First-principles data

| Compound | Space group | Case | Functional | Remark | Result |
|---|---|---|---|---|---|
| Si at the Σ11 STGB (boundary plane (113), tilt axis [1-10]) in fcc Al | - | replacing Al, 7.56 solute atoms per nm² | PBEsol + Landauer transport | the same calculation in r2SCAN missed its lab check on pure metals' clean boundaries; may not be converged | segregation-induced change in GB specific resistance 0.045 fΩ m²; RA product 0.335 fΩ m²; mean electron reflection probability 33.7 %; Landauer conductance per unit area 1.006 ×10¹⁵ S/m² |
| bare TiN(100) versus amorphous Si3N4 with 4.3 NH2 and 4.3 NH per nm² | - | initial uptake of bis(ethylcyclopentadienyl)ruthenium after the inhibitor aniline (100 Pa; a layer with a one-molecule gap in each cell wherever it stays), precursor at 10 Pa | transition-state theory on optB88-vdW//r2SCAN+rVV10 (no better than guessing on published processes) | r2SCAN+rVV10 missed its lab check on sticking probabilities; first steps on ideal surfaces, not a film's selectivity; one patch of a glass that a learned potential made; the slab has a lower form; this approach missed its lab check on selectivity; uptake on Si3N4 is rough; uptake on TiN(100) may be too low | log10(rate on TiN(100) / rate on Si3N4) at 150 °C -31.4; log10(rate on TiN(100) / rate on Si3N4) at 250 °C -25.3; log10(rate on TiN(100) / rate on Si3N4) at 350 °C -21.2 |
| Sb_i in a-SiN:H ([H] = 20 at.%) | - | q = -1, midgap Fermi level, mean over the most stable site in each supercell | HSE06 on r2SCAN geometries | not checked against measurements; the glass is a bond-switching model; the guest binds to a flaw of the glass in some cells | formation energy with μ_Sb set to the energy of an isolated Sb atom -0.44 eV |
| *Al(C2H5)2I → *Al(C2H5)2 + *I on the Al/Sc-terminated Al3Sc(111) facet | - | - | RPBE//rev-vdW-DF2 | an adsorbate has partly split; no saddle, as the path falls straight to the products | energy barrier of the proposed pathway from the adsorbed reactant 0.04 eV |
| decomposition of adsorbed Ni(CH3)Cl to adsorbed NiCl and adsorbed CH3 on Al/Ni-terminated NiAl(110) | - | - | optB88-vdW//rev-vdW-DF2 | this method puts whole depositions too far uphill | ΔE_rxn (species adsorbed separately) 0.39 eV |
| SiO2 (amorphous, OH surface density 4.1/nm²) | - | etch step (*O)2SiF2 + HF(g) + MeOH(g) → (*O)SiF3 + *OH + CH3OH(g) (HF breaking the Si-O back bond, with MeOH as the proton's relay; once the site has reacted with 1 HF), Si site with initial bond lengths Si-F 1.57, 1.58 Å and Si-O 1.60, 1.61 Å, breaking the 1.61 Å bond, 1.45 nm² cell | r2SCAN+rVV10 | one patch of a glass that a learned potential made; one site of one small amorphous model; the surface is metastable, as it has a lower form | length of the new silicon–fluorine bond in the reaction product 1.58 angstrom; length of the new oxygen–hydrogen bond in the reaction product 0.97 angstrom |
| acetylacetone (enol) adsorbed on hydroxylated β-Ga2O3(010), with 5.8 terminal OH and 5.8 bridging OH per nm² | - | adsorbed as the whole molecule, 0.73 per square nanometre | r2SCAN+rVV10 | at best metastable, as a reacted form is lower in r2SCAN+rVV10 | minimum O-Ga distance between adsorbate O and surface Ga 2.13 angstrom; minimum H···O distance of the O–H···O hydrogen bonds donated by the adsorbate 2.08 angstrom; largest-magnitude change in O-H bond length on adsorption (signed) -0.039 angstrom; largest change in C–C bond distance upon adsorption -0.011 angstrom; largest-magnitude change in C-O bond length on adsorption (signed) 0.010 angstrom |
| amorphous InGaZnO4 (a-InGaZnO4) | - | In atom (bonded to 6 O; 2.70 Å from the defect) at interstitial H (charge +1; as a hydroxyl; nearest metals In at 2.5 Å, In at 2.7 Å, Ga at 2.7 Å, Ga at 2.9 Å and In at 3.1 Å) | HSE06 on r2SCAN geometries | such values missed their lab check, which had only other elements; a learned potential made the glass | ¹¹⁵In nuclear quadrupole coupling constant (C_Q) -107 MHz |
| Zn(C2H5)F adsorbed on Mo(110) | - | - | RPBE//rev-vdW-DF2 | the same calculation in rev-vdW-DF2 missed its lab check on binding energies; some starts fell apart, so it may be short-lived | adsorption free energy in the harmonic approximation at 200 °C and 10 Pa 0.73 eV; adsorption free energy in the harmonic approximation at 300 °C and 10 Pa 1.00 eV; adsorption free energy in the harmonic approximation at 400 °C and 10 Pa 1.26 eV |
| the reaction Hf(N(CH3)2)2(NH3)* → Hf(N(CH3)2)2(NH2)* + H* on Hf/N-terminated HfN(100) | - | - | rev-vdW-DF2 | this method missed its lab check; the program warned about an electronic state; the barrier may be too low, as DFT didn't follow the whole path | barrier height from the adsorbed reactant to the transition state 0.49 eV |
| gaseous SbCl⁺ | - | doublet, cation of: antimony monochloride | ωB97X-D3(BJ) | - | charge on the Sb atom from Hirshfeld population analysis (HPA) 0.92 e; charge on the Cl atom from Hirshfeld population analysis (HPA) 0.08 e; Hirshfeld atomic spin population of antimony 0.90; Hirshfeld atomic spin population of chlorine 0.10 |
| gas-phase reaction PH2(NHMe) → PH + MeNH2 | - | - | PBE0-D3(BJ) | not checked against measurements; the products need a change of spin | ΔH‡_298K for a single step 221.9 kJ/mol; entropy of activation at 298 K and 1 bar (one step) -2 J/(mol K) |
| Si dangling bond (backed by three Si) near the interface of HfO2/nitrided SiO2 on Si(001) | - | 0.5 Å deep in Si, interface 4, bottom Si(001)/SiO2 interface | TASK | one site in one model; one charge is only metastable; the same calculation in HSE06 failed its lab check | energy of the +1/0 charge transition level above the valence-band maximum of silicon -0.08 eV |
| unsupported MgO(100) film (NaCl structure, Fm-3m, 8 cation layers) | - | 2×2 cell, with 1 × (3 O replaced by 2 N) on each face per 35 Å² cell | r2SCAN+rVV10 | not checked against measurements | surface energy per unit area (mean of both faces, relative to the crystal and free NH3 and H2O at 0 K) 5.5 J/m²; energy relative to the bulk rock salt (Fm-3m) phase and free NH3 and H2O at 0 K 752.5 meV per cation; energy of the substituted film plus released H2O minus that of the bare film plus consumed NH3, per 3 O replaced by 2 N 9.230 eV; vacuum-level difference ΔE_vac between the two sides (absolute value) 0.01 eV; IP − IP_bare (each from the bulk valence band edge and averaged over both faces) 1.15 eV |
| Sc,Nb:HfO2, orthorhombic Pbcn, 12.5% Sc + 12.5% Nb on cation sites | - | zero external stress, random alloy modelled by one Hf24Sc4Nb4O64 SQS | LDA | not checked against measurements | energy relative to the polar o-phase (Pca2_1) 100.7 meV per formula unit |
| amorphous Ga-Zn oxide (Ga:Zn = 5:1) | - | O atom (bonded to 2 Ga and 1 Zn; 3.32 Å from the defect) at an O vacancy (charge +2; the missing O was bonded to 1 Ga and 2 Zn; nearest metals Ga at 2.3 Å, Zn at 2.9 Å, Ga at 2.9 Å, Zn at 2.9 Å and Ga at 3.3 Å) | r2SCAN | not checked against measurements; a learned potential made the glass; without the cell's charged background, about 0.2 eV higher per unit of positive charge; with the core hole its sign may differ | initial-state contribution to the O 1s binding energy shift from the average over O atoms in the defect-free film 0.44 eV; initial-state ΔBE(O 1s) vs. the same atom without the defect 0.06 eV |
| polar Pca2₁ HfO2 with cation-site fractions of 12.5% In and 12.5% Nb | - | zero external stress, one Hf24In4Nb4O64 SQS supercell, one domain, index 1 for the long axis and 3 for the polar axis, pointing along P relative to fluorite | r2SCAN+rVV10 | not checked against measurements | elastic stiffness constant C11 344 GPa; elastic stiffness constant C22 392 GPa; elastic stiffness constant C33 382 GPa; elastic stiffness constant C23 129 GPa; elastic stiffness constant C13 97 GPa; elastic stiffness constant C12 135 GPa |
| gaseous tBuBr | - | name: tert-butyl bromide | binary-encounter-Bethe (BEB) theory on Hartree-Fock orbitals with an ωB97M-V threshold | not checked against measurements | ⟨σ_ion v⟩ for Maxwellian electrons at kT_e = 2 eV 3.9e-16 m³/s; ⟨σ_ion v⟩ for Maxwellian electrons at kT_e = 3 eV 3.1e-15 m³/s; ⟨σ_ion v⟩ for Maxwellian electrons at kT_e = 5 eV 2e-14 m³/s; ⟨σ_ion v⟩ for Maxwellian electrons at kT_e = 10 eV 1e-13 m³/s |
| gas-phase electron-impact dissociative ionization POF3 + e⁻ → O⁺ + PF3 + 2e⁻ | - | - | PBE0-D3(BJ)//ωB97X-D3(BJ) | not checked against measurements | thermodynamic threshold energy at 0 K 19.31 eV |
| the reaction SiO* → O* + Si* on Al-terminated θ-CuAl2(001) | - | - | RPBE//rev-vdW-DF2 | not checked against measurements | ΔE_rxn (species adsorbed separately) -1.27 eV |
| AlAs (aluminum arsenide) | F-43m, #216 | sheared along [1-10] on (111), cell otherwise free to relax | r2SCAN | - | separation of the aluminum–arsenic neighbours most extended by the load when sheared to 38.5% strain 2.551 angstrom |
| thermal rhodium ALD on Rh(211) with CpRh(ethylene)2 pulsed first and HCOOH second | - | doses: 10 Pa for 2 s then 100 Pa for 10 s, with 5 s purges | a mean-field microkinetic model on rev-vdW-DF2 (worse than guessing on published processes) | this model missed its lab check; every site acts as a step edge in the model; the precursor already loosens a ligand as it lands; the model has no sink for the precursor's carbon, so any that stays limits growth; no growth of Rh, with solid C favoured; that may be false, as this functional puts deposition too far uphill; not yet steady | net GPC (Rh, 200 °C) 0.0061 atoms/nm² |
| wurtzite AlN with Y on 25% of the cation sites | - | stress-free, one quasi-random Al36Y12N48 cell, single domain | r2SCAN | not checked against measurements | elastic stiffness constant C11 286 GPa; elastic stiffness constant C12 132 GPa; elastic stiffness constant C13 117 GPa; elastic stiffness constant C33 262 GPa; elastic stiffness constant C44 87 GPa |
| ZrO2 in the polar orthorhombic Pca2_1 structure with La replacing 6.25% and Ti replacing 3.12% of the cations, charge-balanced by vacancies on 1.56% of the O sites | - | no applied stress, one quasirandom Zr29La2TiO63 supercell, single-domain homogeneous reversal by way of the T phase (P4_2/nmc) | r2SCAN | not checked against measurements | polarization switching barrier 20.7 meV per formula unit; energy of the switched state referenced to the as-built state, dopants staying on the same sites 3.3 meV per formula unit; spontaneous polarisation along c, taken as half the switched charge 44.4 μC/cm² |
| otherwise clean 2×1-reconstructed Si(001) with the first atom's dimer partner replaced by one Sn atom | - | reaction H* + H* → H2(g) (recombinative desorption) at neighbouring atoms of two dimers in one row (Si-H and Si-H), 2.36 nm² supercell | transition-state theory on r2SCAN+rVV10 | this method missed its lab check on barriers | log k (base 10, s⁻¹), 400 °C -1.6; log k (base 10, s⁻¹), 600 °C 1.8; log k (base 10, s⁻¹), 800 °C 4.0; log k (base 10, s⁻¹), 1000 °C 5.4 |
| GaCl3 adsorbed on hydroxylated α-Al2O3(0001), with 15.3 bridging OH per nm² | - | coverage 0.73 per nm², intact | r2SCAN+rVV10 | - | surface preparation energy (distortion to the adsorption geometry) 0.74 eV; E_def(adsorbate) 0.84 eV; interaction energy (E_int) of the distorted fragments, adsorbate and surface -3.72 eV; nonlocal dispersion contribution to the adsorption energy -0.39 eV; change in vibrational zero-point energy (ZPE) due to adsorption 0.03 eV; highest harmonic wavenumber of the adsorbate 389 cm^-1 |
| shorted PbTiO3-based FeCAP (P4mm phase, (001) orientation) with Pt(001) electrodes | - | 13 cation planes thick, ending in PbO, fcc Pt strained to fit the film, abrupt single-domain model, planes counted from the interface that the polarization points away from | r2SCAN+rVV10 | not checked against measurements | DOS at the Fermi level in cation layer 1 0.13 per eV per cation; DOS at the Fermi level in cation layer 2 0.033 per eV per cation; DOS at the Fermi level in cation layer 3 0.0046 per eV per cation; DOS at the Fermi level in cation layer 4 0.0012 per eV per cation; DOS at the Fermi level in cation layer 5 0.00014 per eV per cation; DOS at the Fermi level in cation layer 6 4.6e-05 per eV per cation |
| layered hexagonal (held flat) AlN with Mg on 8.33% of the cation sites and Zr on 8.33% of the cation sites | - | stress-free, one quasi-random Al40Mg4Zr4N48 cell | HSE06 on r2SCAN+rVV10 geometries | not checked against measurements | VBM relative to wurtzite, aligned at the anions 0.89 eV; conduction-band offset relative to the wurtzite phase, aligned at the anions 0.19 eV |
| the aqueous equilibrium [Bi(H2O)8]³⁺ + SO4²⁻ ⇌ [Bi(SO4)(H2O)6]⁺ + 2 H2O | - | ligand, in any protonation state: sulfate | DLPNO-CCSD(T)/CBS//B3LYP-D4 plus ωB97M-V/SMD solvation with no outer waters | the same calculation in ωB97M-V/SMD missed its lab check; the method's mean absolute error on like measurements is 9.5 log units | log stability constant (log₁₀ K) at 25 °C 16.8 |
| CH on S's site in free-standing monolayer 2H-MoS2 | - | - | dielectric-dependent range-separated hybrid r2SCAN | such values missed their lab check | (0/1−) defect level above the top of the valence band 0.89 eV; (0/1−) defect level below the bottom of the conduction band 1.86 eV; (0/-1) charge transition level relative to the vacuum level -5.77 eV |
| gas-phase ligand exchange between TiI4 and BCl3 to form TiClI3 and BCl2I | - | - | r2SCAN-D4//ωB97X-D3(BJ) | not checked against measurements | H(TS) − ΣH(isolated starting reactants) at 298 K for step 1 of 2 on the singlet path 41.6 kJ/mol |
| 4H-SiC | P63mc | Mg on Si's site, 4H polytype, charge -2, C3v symmetry | HSE06 at r2SCAN's lattice | - | average distance between the defect Mg atom and 4 neighboring C atoms 2.085 angstrom |